Crystal, Symmetry, Case, Theory, Remark, Result
Pb2SSe, #123, "(110) surface plane, 12.0 Å thick", PBEsol, -, E_surf 0.24 J/m^2
In2NiCo, #123, -, PBE, doubtful: it includes the strain energy of another functional's geometry, ΔHf 0.06 eV per atom
In2GaSb3, Imm2, "(100) surface, 6.8 Å film", PBEsol, -, E_surf 0.50 J/m^2
rhombohedral Bi, -, "(11-20) surface plane, 11.5 Å thick", PBE, doubtful, average DOS within approximately ±0.2 eV of the Fermi level 0.121 states/eV per atom